| crystal | case | theory | remark | isotropic ²⁹Si hyperfine coupling a [MHz] | axial ²⁹Si hyperfine coupling b (A∥ = a + 2b) [MHz] |
|---|---|---|---|---|---|
| Si | Sn-vacancy complex, charge -1, spin 1/2, about C2h symmetry, nucleus: Si with 4 Si at 2.36 to 2.38 Å, 6.69 Å from the atom with the most spin, mean of 2 alike | PBEsol on HSE06 geometries | sensitive to the k-mesh; the isotropic part lacks core polarization | 1.88 | 0.17 |